crystal; space group; method; theoretical band gap [eV]
cubic Cs₂NaSbF₆; Fm-3m, #225; HSE06; 5.47